First-principles data

Formula; Symmetry; System; Method; Length of the most stretched Mo–Mo bond at 0% shear strain [Å]; Length of the most stretched Mo–Mo bond at 1.4% shear strain [Å]; Length of the most stretched Mo–Mo bond at 3.5% shear strain [Å]; Length of the most stretched Mo–Mo bond at 7% shear strain [Å]; Length of the most stretched Mo–Mo bond at 10.5% shear strain [Å]; Length of the most stretched Mo–Mo bond at 14% shear strain [Å]
cubic Mo (molybdenum); Im-3m; (112)[-1-11] shear loading, all other σij = 0; r2SCAN meta-GGA; 3.151; 3.169; 3.197; 3.247; 3.301; 3.357